crystal; space group; system; theory; G0W0 band gap with spin-orbit coupling (r2SCAN+U starting point) [eV]; CBM spin splitting (G0W0+SOC, r²SCAN+U starting point) [eV]; SOC-corrected offset of the lowest empty d level above the CBM in one-shot GW starting from r2SCAN+U [eV]
V3MoO6; #146; start: r²SCAN+U; spin-polarised G₀W₀@r2SCAN+U (with PBEsol+U's spin-orbit coupling added); 1.15; 0.00; 0.00